Ta (No. 229), compressed along the [110] axis, cell otherwise free to relax by DFT (r2SCAN) → transverse strain (along [001], at 0.8% compressive strain) 0.4 %, transverse strain (along [001], at 2% compressive strain) 1.0 %, transverse strain (along [001], at 4% compressive strain) 2.1 %, transverse strain (along [001], at 6% compressive strain) 3.2 %, transverse strain (along [001], at 8% compressive strain) 4.5 %, transverse strain (along [001], at 10% compressive strain) 6.4 %
C (No. 227), stretched along [111] with all other stress components relaxed to a constant 2 GPa hydrostatic tension, stress and strain in excess of their hydrostatic values by DFT (r2SCAN) → transverse strain (perpendicular to the load and to [1-10], at 13.8% tensile strain) -0.5 %, transverse strain (perpendicular to the load and to [1-10], at 15% tensile strain) -0.8 %
NiAl (No. 221), tensile loading in the [111] direction, uniaxial stress state by DFT (r2SCAN) → transverse strain (along [1-10], at 1% tensile strain) -0.2 %, transverse strain (along [1-10], at 2.5% tensile strain) -0.5 %, transverse strain (along [1-10], at 5% tensile strain) -1.0 %, transverse strain (along [1-10], at 7.5% tensile strain) -1.4 %, transverse strain (along [1-10], at 10% tensile strain) -1.9 %, transverse strain (along [1-10], at 12.5% tensile strain) -2.4 %
Si (No. 227), compressed along the [110] axis, cell otherwise free to relax by DFT (r2SCAN) → transverse strain (along [001], at 12% compressive strain) 3.4 %, transverse strain (along [001], at 14% compressive strain) 3.7 %, transverse strain (along [001], at 15% compressive strain) 3.7 %, transverse strain (along [001], at 16% compressive strain) 3.7 %
GaN (P63mc), ordered alloy with Sc on 1 of 6 Ga sites, wurtzite structure, neutral Ga5ScN6 cell of symmetry P31m, in tension along [0001], other stresses relaxed by DFT (r2SCAN) → transverse strain (along [2-1-10], at 1% tensile strain) -0.2 %, transverse strain (along [2-1-10], at 2.5% tensile strain) -0.6 %, transverse strain (along [2-1-10], at 5% tensile strain) -1.1 %, transverse strain (along [2-1-10], at 7.5% tensile strain) -1.5 %, transverse strain (along [2-1-10], at 10% tensile strain) -1.8 %, transverse strain (along [2-1-10], at 12.5% tensile strain) -2.0 %
Ru (No. 194), stretched along [0001] with all other stress components relaxed to a constant 2 GPa hydrostatic tension, stress and strain in excess of their hydrostatic values by DFT (r2SCAN) → transverse strain (along [2-1-10], at 1% tensile strain) -0.2 %, transverse strain (along [2-1-10], at 2.5% tensile strain) -0.5 %, transverse strain (along [2-1-10], at 5% tensile strain) -1.0 %
MgO (No. 225), tensile loading in the [111] direction, uniaxial stress state by DFT (r2SCAN) (remark: past the first instability in r2SCAN) → transverse strain (along [1-10], at 17.5% tensile strain) -0.6 %, transverse strain (along [1-10], at 20% tensile strain) -0.4 %, transverse strain (along [1-10], at 22.5% tensile strain) -0.1 %, transverse strain (along [1-10], at 25% tensile strain) 0.1 %, transverse strain (along [1-10], at 27.5% tensile strain) 0.4 %, transverse strain (along [1-10], at 30% tensile strain) 0.8 %
GaAs (F-43m), in compression along [111], other stresses relaxed by DFT (r2SCAN) → transverse strain (along [1-10], at 0.8% compressive strain) 0.1 %, transverse strain (along [1-10], at 2% compressive strain) 0.4 %, transverse strain (along [1-10], at 4% compressive strain) 0.8 %, transverse strain (along [1-10], at 6% compressive strain) 1.3 %, transverse strain (along [1-10], at 8% compressive strain) 1.7 %, transverse strain (along [1-10], at 10% compressive strain) 2.3 %
W (Im-3m), in tension along [210], other stresses relaxed by DFT (r2SCAN) → transverse strain (perpendicular to the load and to [001], at 1% tensile strain) -0.3 %, transverse strain (perpendicular to the load and to [001], at 2.5% tensile strain) -0.8 %, transverse strain (perpendicular to the load and to [001], at 5% tensile strain) -1.5 %, transverse strain (perpendicular to the load and to [001], at 7.5% tensile strain) -2.2 %, transverse strain (perpendicular to the load and to [001], at 10% tensile strain) -3.0 %, transverse strain (perpendicular to the load and to [001], at 12.5% tensile strain) -3.9 %
GaP (F-43m), in tension along [110], other stresses relaxed by DFT (r2SCAN) → transverse strain (along [001], at 30% tensile strain) -15.9 %, transverse strain (along [001], at 32.5% tensile strain) -18.1 %
Ti (No. 194), tensile loading in the [2-1-10] direction, uniaxial stress state by DFT (r2SCAN) (remark: in r2SCAN the structure is unstable, or nearly so, even before it's strained) → transverse strain (along [0001], at 1% tensile strain) -0.3 %, transverse strain (along [0001], at 2.5% tensile strain) -0.7 %, transverse strain (along [0001], at 5% tensile strain) -1.5 %, transverse strain (along [0001], at 6.2% tensile strain) -2.2 %, transverse strain (along [0001], at 7.5% tensile strain) -2.9 %
WC (No. 187), WC structure, under uniaxial tensile stress along [2-1-10] by DFT (r2SCAN) → transverse strain (perpendicular to the load and to [0001], at 1% tensile strain) -0.3 %, transverse strain (perpendicular to the load and to [0001], at 2.5% tensile strain) -0.8 %, transverse strain (perpendicular to the load and to [0001], at 5% tensile strain) -1.5 %, transverse strain (perpendicular to the load and to [0001], at 7.5% tensile strain) -2.2 %, transverse strain (perpendicular to the load and to [0001], at 10% tensile strain) -2.9 %, transverse strain (perpendicular to the load and to [0001], at 12.5% tensile strain) -3.6 %
Cu (No. 225), constant hydrostatic P = 8 GPa, tension ∥ [100], other σij relaxed, σ and ε referenced to the state under P alone by DFT (r2SCAN) (remark: past the first instability in r2SCAN) → transverse strain (perpendicular to the load and to [010], at 25% tensile strain) -5.8 %, transverse strain (perpendicular to the load and to [010], at 27.5% tensile strain) -6.1 %, transverse strain (perpendicular to the load and to [010], at 30% tensile strain) -6.3 %, transverse strain (perpendicular to the load and to [010], at 32.5% tensile strain) -6.5 %, transverse strain (perpendicular to the load and to [010], at 35% tensile strain) -6.7 %, transverse strain (perpendicular to the load and to [010], at 37.5% tensile strain) -6.8 %
TiSi2 (No. 70), C54 phase, b < a < c, uniaxial tension along [110], all other stress components relaxed by DFT (r2SCAN) → transverse strain (perpendicular to the load and to [001], at 1% tensile strain) -0.1 %, transverse strain (perpendicular to the load and to [001], at 2.5% tensile strain) -0.3 %, transverse strain (perpendicular to the load and to [001], at 5% tensile strain) -0.5 %, transverse strain (perpendicular to the load and to [001], at 7.5% tensile strain) -0.7 %, transverse strain (perpendicular to the load and to [001], at 10% tensile strain) -0.8 %, transverse strain (perpendicular to the load and to [001], at 12.5% tensile strain) -0.9 %
Al (No. 225), constant hydrostatic P = 8 GPa, tension ∥ [100], other σij relaxed, σ and ε referenced to the state under P alone by DFT (r2SCAN) (remark: past the first instability in r2SCAN) → transverse strain (along [010], at 17.5% tensile strain) -3.6 %, transverse strain (along [010], at 20% tensile strain) -3.9 %, transverse strain (along [010], at 22.5% tensile strain) -4.1 %, transverse strain (along [010], at 25% tensile strain) -4.3 %, transverse strain (along [010], at 27.5% tensile strain) -4.5 %, transverse strain (along [010], at 30% tensile strain) -4.7 %
Mo (Im-3m), under a constant hydrostatic pressure of 4 GPa, in tension along [100], other stresses relaxed, stress and strain counted from the hydrostatic state by DFT (r2SCAN) → transverse strain (along [010], at 1% tensile strain) -0.3 %, transverse strain (along [010], at 2.5% tensile strain) -0.6 %, transverse strain (along [010], at 5% tensile strain) -1.2 %, transverse strain (along [010], at 7.5% tensile strain) -1.8 %, transverse strain (along [010], at 10% tensile strain) -2.5 %, transverse strain (along [010], at 12.5% tensile strain) -3.3 %